Simulation summary

potassium magnesium bromide (K$_{2}$MgBr$_{6}$) [C2/m, no. 12]; r2SCAN+rVV10; optical reflectivity R at 450 nm 34 %; optical reflectivity R at 550 nm 35 %; optical reflectivity R at 633 nm 36 %; optical reflectivity R at 650 nm 36 %
intermetallic Ti$_{8}$RhPd$_{3}$ [P4/mmm, no. 123]; DFT (r2SCAN); main component V$_{zz}$ of the EFG tensor at Rh -3.32 ×10²¹ V/m²; asymmetry parameter of the electric field gradient at Rh 0.00
Ti2Ta2Mo [C2/m]; DFT (r2SCAN); product of resistivity and electron mean free path along the least favourable axis 12.9 ×10⁻¹⁶ Ω m²
Ra$_{4}$LiSb$_{3}$O$_{12}$ [Im$\bar{3}$m, no. 229]; DFT (r2SCAN); shortest Sb–O distance 1.91 Å; shortest Li–O distance 2.28 Å; shortest Ra–O distance 2.96 Å